Calculated properties

Q: What does HISS give for V_Zn in wurtzite zinc oxide (P6₃mc, hexagonal) (net spin 2 μB at charge 0 and 1 μB at charge -1) (remark: from an extrapolated curve; such barriers missed their lab check, and real ones can be far lower)?
A: The ΔE_b for electron capture, q = 0 (classical, from potential energy curves along the configuration coordinate) is 0.25 eV and the classical hole capture barrier at charge -1 from the configuration coordinate diagram is 0.05 eV.

Task: estimate the HSE result for F_C in carbon (C) (Fd3̄m, cubic) (net spin 1 μB at charge +2 and 0 μB at charge +1) (remark: may be a broken-symmetry spin state; such barriers missed their lab check, and real ones can be far lower).
Answer: classical hole capture barrier at charge +1 from the configuration coordinate diagram 0.02 eV and ΔE_b for h⁺ capture (Marcus), initial charge state +1 0.00 eV